| Crystal | Symmetry | Case | Method | Remark | Energy of formation [eV] |
|---|---|---|---|---|---|
| Mn4AlGe | Pmc21 | neutral Mn-on-Al antisite, 24-atom cell, from the pure elements | HSE06 hybrid DFT | doubtful: it includes the strain energy of another functional's geometry | 1.34 |
| Sn$_{3}$In$_{5}$ | P4/mmm, #123 | Va$_{\mathrm{In}}^{×}$ defect (site 3 of 3), in the tin-rich limit, using a cell of 32 atoms | PET-OMAD-S (machine-learned potential) | doubtful: it relaxed to a cell whose proportions differ from the given one's by over 8% | 0.38 |